Computed values

crystal, symmetry, theory, remark, formation enthalpy [eV per atom]
In3Al2GaN6, Cm, PBE+D3, doubtful: it includes the strain energy of another functional's geometry, -0.4
NaAlSi, P4/nmm, MACE-MPA-0 (machine-learned potential), -, -0.1